Calculated properties

Crystal & Symmetry & Functional & Volume [Å³ per atom] \\
\hline
Pd2S & I4_1/amd & r2SCAN+rVV10 & 16.5 \\